First-principles data

We ran r2SCAN+rVV10 on orthorhombic CsCoPdF5 (No. 74) and found that its theoretical electronic band gap is 0.60 eV. When trigonal K2SO3 (No. 164) is calculated with hybrid DFT (HSE06), the theoretical electronic band gap is 6.40 eV. When orthorhombic AgAlSnS4 (No. 74) is calculated with hybrid DFT (HSE06), the theoretical electronic band gap is 1.41 eV. We ran hybrid DFT (HSE06) on orthorhombic KNbWO6 (No. 74) and found that its theoretical electronic band gap is 4.11 eV. When hexagonal LuTeF (No. 194) is calculated with hybrid DFT (HSE06), the theoretical electronic band gap is 1.09 eV. When tetragonal Zn2SiSe4 (No. 121) is calculated with HSEsol, the theoretical electronic band gap is 3.12 eV. We ran hybrid DFT (HSE06) on rhombohedral CsLiCd3S4 (No. 160) and found that its theoretical electronic band gap is 2.39 eV. When orthorhombic K2P2S6 (No. 71) is calculated with hybrid DFT (HSE06), the theoretical electronic band gap is 2.63 eV. When orthorhombic Li2PdSe2 (No. 71) is calculated with hybrid DFT (HSE06), the theoretical electronic band gap is 0.58 eV. When monoclinic Pb2HgCrO6 (No. 11) is calculated with hybrid DFT (HSE06), the theoretical electronic band gap is 2.85 eV. We ran hybrid DFT (HSE06) on imiterite Ag2HgS2 and found that its theoretical electronic band gap is 1.44 eV. We ran hybrid DFT (HSE06) on ZnSi2N2Br4 (P21) and found that its theoretical electronic band gap is 4.72 eV. When tetragonal UOCl4 (No. 87) is calculated with r2SCAN+rVV10, the theoretical electronic band gap is 1.59 eV. We ran DFT (PBE) on Rb3AuGe4 (Pmmn) and found that its theoretical electronic band gap is 0.92 eV. When tetragonal EuGa2H8 (No. 82) is calculated with hybrid DFT (HSE06), the theoretical electronic band gap is 3.25 eV. We ran r2SCAN+rVV10 on spinel MnCr2S4 (No. 227) and found that its theoretical electronic band gap is 1.43 eV.